First-principles data

We ran r2SCAN+rVV10 on PbAg2Cs2Br6 (C2/m, No. 12) and found that its formation energy is -1.2 eV per atom.

When Pd4BaGe4 (I4/m, No. 87) is calculated with DFT-r2SCAN, the formation energy is -0.5 eV per atom.

When UPt2Ag2S6 (C2/m, No. 12) is calculated with DFT-r2SCAN, the formation energy is -0.6 eV per atom.

When Pt2O3F2 (P-1, No. 2) is calculated with DFT-r2SCAN, the formation energy is -0.8 eV per atom.

We ran DFT-r2SCAN on Sn2Pd3Na2 (R-3m, No. 166) and found that its formation energy is -0.4 eV per atom.

When Pd5FeMn2 (I4/mmm, No. 139) is calculated with DFT-r2SCAN, the formation energy is -0.3 eV per atom.

We ran r2SCAN+rVV10 on HgSiAsH (P3m1, No. 156) and found that its formation energy is 0.0 eV per atom.

When Ba3MgSn2O9 (P-3m1) is calculated with DFT-r2SCAN, the formation energy is -2.3 eV per atom.